{"formula": "oxygen adsorbed on Zr(0001) after dosing 3 L O₂ at 600 K", "xc": "PET-MAD (a learned potential)", "E_ad of the most recently adsorbed O atoms [eV]": -6.76, "average adsorption energy per O atom [eV]": -6.97}
{"formula": "oxygen adsorbed on Ru(0001) after dosing 1 L O₂ at 350 K", "xc": "the mean of r²SCAN and BEEF-vdW", "E_ad of the most recently adsorbed O atoms [eV]": -2.87, "average adsorption energy per O atom [eV]": -2.85}
{"formula": "O adsorbed on monolayer Pt on Ir(111) after exposure to 300 L of O₂ at 600 K", "xc": "r²SCAN (VASP)", "E_ad of the most recently adsorbed O atoms [eV]": -0.727, "average adsorption energy per O atom [eV]": -0.66}
{"formula": "O adsorbed on monolayer Pt on Ru(0001) after exposure to 10 L of O₂ at 450 K", "xc": "the mean of r²SCAN and BEEF-vdW", "E_ad of the most recently adsorbed O atoms [eV]": -0.368, "average adsorption energy per O atom [eV]": -0.309}